First-principles data

With DFT-r2SCAN, we obtain for BaCeF₆ in No. 148 a magnetic moment per atom of 0.00 μB per atom.

With DFT-PBE, we obtain for SiV₂ in No. 139 an E_f of -0.43 eV atom⁻¹.